CoPdNi<sub>4</sub> intermetallic in P3m1, #156, (11-20) facet, slab thickness = 3.8 Å / HSEsol (remark: doubtful: the run may have ended in a false, metastable or unconverged electronic or spin state) / density of states within about 0.2 eV of the Fermi energy 0.278 states/eV per atom / spin polarisation near the Fermi level 6.46 % / largest on-site spin moment 2.232 μB
YPtAl intermetallic in Pnma, #62, (010) facet, slab thickness = 6.6 Å / r2SCAN / density of states within about 0.2 eV of the Fermi energy 0.778 states/eV per atom
YSi2 in P6/mmm, Mg substituting for Si, 1 in 16 / PBEsol / ΔE<sub>sub</sub> 0.30 eV
MnTe<sub>4</sub> (manganese telluride) in P4/mcc, #124 / PET-OMat-S (machine-learned potential) (remark: not the ground state) / C11 59.07 GPa / C12 13.57 GPa / C13 11.89 GPa / C33 93.64 GPa / C44 -1.98 GPa / highest Gamma-point phonon wavenumber of the calculated cell 171.1 cm-1
Br<sub>2</sub>ClHK<sub>2</sub>Rb<sub>2</sub> in P2/m, #10 / r²SCANh / theoretical electronic band gap 4.64 eV
CdHgS<sub>2</sub> (cadmium mercury sulfide) in R3m, #160, (11-20) facet, slab thickness = 4.1 Å / LDA / theoretical electronic band gap 1.85 eV
Al<sub>3</sub>As<sub>3</sub>InSb in Cm, #8, (010) facet, slab thickness = 8.3 Å / r2SCAN / surface energy per unit area 0.68 J/m^2
Pd<sub>5</sub>Ag<sub>4</sub>Zn intermetallic in P4/mmm, #123, (110) facet, slab thickness = 6.0 Å / r2SCAN / density of states within about 0.2 eV of the Fermi energy 0.527 states/eV per atom
half-Heusler CoGeNb, W<sub>Nb</sub>, 1 out of 8 / r2SCAN / ΔE<sub>sub</sub> 2.01 eV
Rb<sub>2</sub>KNb<sub>3</sub>O<sub>9</sub> (rubidium potassium niobium oxide) in P3m1, #156 / SevenNet-0+D3(BJ) (machine-learned potential) / E<sub>f</sub> -2.49 eV per atom
CoPdCuSn intermetallic in P3m1, #156, (11-20) facet, slab thickness = 7.8 Å / r2SCAN / electron work function 4.51 eV
MoZn<sub>6</sub> intermetallic in Fm-3m, #225, Cu<sub>Zn</sub>, 1 out of 24 / vdW-DF3-opt1 / density of states within about 0.4 eV of the Fermi energy 0.706 states/eV per atom
Ti<sub>3</sub>Co<sub>2</sub>Ru<sub>2</sub>Al intermetallic in C2/m, #12 / r²SCAN+rVV10 / density of states within about 0.4 eV of the Fermi energy 0.361 states/eV per atom / spin polarisation near the Fermi level 64.97 % / largest on-site spin moment 1.084 μB
PdAgO2 in C2/m, (100) surface, 17.2 Å film / r2SCAN / ionization potential (IP) 4.28 eV
Hf<sub>3</sub>S<sub>2</sub>SeTe<sub>3</sub> in Cm, #8, 2D sheet, 2-layer-thick film / HSE06+D3(BJ) (remark: doubtful) / ionization potential (IP) 4.95 eV
MgCN2 in R-3m / HSE06 / hole effective mass (harmonic mean over directions) 1.116 m0